DFT results

[r²SCAN with half a core hole] amorphous InGaZnO4, O atom (neighbours Ga at 1.91 Å (which has 4 O), Zn at 2.02 Å (4 O), In at 2.04 Å (5 O), In at 2.41 Å (6 O)), sample 3, generated by quenching, no defect introduced, smeared by 1 eV, energy axis anchored to the peak position measured for ZnO (remark: not checked against measurements; a learned potential made the glass): oxygen K-edge photoabsorption cross section at peak 1 of 4 = 0.89 Mb, O K-edge XANES peak height (absolute cross section, 2nd of 4 peaks) = 0.79 Mb, O K-edge XAS peak height (absolute cross section, 3rd of 4 peaks) = 0.99 Mb, O K-edge absorption cross section at the 4th of 4 peaks = 1.10 Mb